First-principles data

Q: What does DFT (LDA) give for CaZr2Ni2 (No. 139) (lattice fixed to that of CaZr2Ir2)?
A: The density of states within about 0.2 eV of the Fermi level is 0.842 states/eV per atom.

Q: What does DFT (r2SCAN) give for InGa4P5 (No. 44) (remark: doubtful)?
A: The mean electron mass is 0.33 electron masses.